Calculations on CaLaAu2Pb2 in P-3m1, no. 164 with hybrid DFT (HSE06) yield a formation energy per atom of -0.69 eV per atom.
Calculations on C2H6Cd in P2_1/c, no. 14 with DFT-LDA (remark: doubtful: it includes the strain energy of another functional's geometry) yield a formation energy per atom of -0.02 eV per atom.
Calculations on TiPdTe4 in Cm, no. 8 with r2SCAN+rVV10 yield a formation energy per atom of -0.54 eV per atom.
Calculations on Fe3Co3Cu4 in P3m1, no. 156 with r2SCAN+rVV10 (remark: doubtful: it includes the strain energy of another functional's geometry) yield a formation energy per atom of 0.09 eV per atom.
With r2SCAN+rVV10, we obtain for BaSrCaFeO6 in P4_2/mmc, no. 131 (remark: doubtful: it includes the strain energy of another functional's geometry) a formation energy per atom of -2.44 eV per atom.
Calculations on In5PAs4 in R-3m, no. 166 with PET-OMAD-S (machine-learned potential) yield a formation energy per atom of -0.05 eV per atom.
Calculations on Ga5Au2SnSb in Imm2, no. 44 with PET-OMat-S (machine-learned potential) yield a formation energy per atom of -0.09 eV per atom.
With DFT (PBEsol), we obtain for InGa5P3As3 in Pmm2, no. 25 a formation energy per atom of -0.32 eV per atom.
Calculations on CaIn2O4 in Fd-3m with r2SCAN+D3(BJ) (remark: doubtful: it includes the strain energy of another functional's geometry) yield a formation energy per atom of -2.31 eV per atom.
Calculations on HfSnPt2Se8 in P2/m, no. 10 with rev-vdW-DF2 yield a formation energy per atom of -0.57 eV per atom.
With DFT (r2SCAN), we obtain for BaCaGeS4 in P2_1/m, no. 11 a formation energy per atom of -1.65 eV per atom.
Calculations on CsCdCoH6 in P312, no. 149 with AM05 yield a formation energy per atom of -0.07 eV per atom.